Computed values

formula	symmetry	system	theory	remark	result
CoAgCu	C2/m	Cu(Co)[0], 36-atom cell	DFT-PBEsol	-	average outward breathing displacement of the defect's nearest neighbours 0.023 Å; maximum atomic displacement in the host lattice 0.099 Å
BaSn2Ge2	I4/mmm	(100) slab, 7.4 Å film	hybrid DFT (HSE06)	-	calculated band gap 0.00 eV
Rb2MnCu2Te4	-	(110)-oriented film, about 8 Å thick (on the ordered crystal's own axes)	SOGGA	-	largest single-site spin moment (m_max) 3.160 μ_B
TaW3Se6Te2	Pmm2	-	r2SCAN+D3(BJ)	-	a-axis length 3.395 Å; cell length b 13.31 Å; unit-cell parameter c 5.889 Å
RuCo2Cu4Au2	Immm	-	PET-OMat-S (machine-learned potential)	-	Debye temperature ΘD from the average sound velocity 292.1 K
Ag7In3	C2/m	-	DFT (r2SCAN)	-	density of states within about 0.4 eV of the Fermi energy 0.272 states/eV per atom
B2 PtAl	Pm-3m	(110) surface, 8.6 Å film	PET-OMat-S (machine-learned potential)	-	surface energy per unit area 0.92 J m⁻²
Sr2In	P31m	neutral In vacancy (9-fold site), 27-atom cell	DFT (r2SCAN)	-	average outward breathing displacement of the defect's nearest neighbours 0.161 Å; maximum atomic displacement in the host lattice 0.428 Å
6R-TaS2	-	Sn(Ta) (site 2 of 2), 1 in 8	OFR2	-	density of states within about 0.4 eV of the Fermi energy 0.439 states/eV per atom
HfSn4S9Se	Cm	-	r2SCAN+D3(BJ)	doubtful	direction-averaged hole mass mh (harmonic mean) 0.482 m0
MgHfNiCu	F-43m	Co(Cu), 1 in 8	DFT-PBEsol	-	density of states within about 0.4 eV of the Fermi energy 0.637 states/eV per atom
Ba8Pd3Cu	R-3m	In(Pd), 1 in 6	DFT (r2SCAN)	-	ΔE_sub 1.10 eV